Simulation summary

## Sc2PtPd (space group P4/mmm, #123), Pd_Pt⁰ defect, vs. pure elements, 32 atoms/cell
optB88-vdW results
remark: doubtful: it includes the strain energy of another functional's geometry
defect formation energy: 0.71 eV

## Na2H4AlO4Cl (space group P4/nmm, #129), Cl_i⁰ defect, vs. pure elements, 48 atoms/cell
DFT-r2SCAN results
defect formation energy: 2.00 eV

## La4RhO7 (space group C2/m, #12), H_i⁰ defect, vs. pure elements, 36 atoms/cell
DFT-r2SCAN results
defect formation energy: -0.64 eV

## ScMnGe (space group P31m, #157), Va_Sc⁰ defect, vs. pure elements, 27 atoms/cell
PET-OMat-S (machine-learned potential) results
defect formation energy: 3.39 eV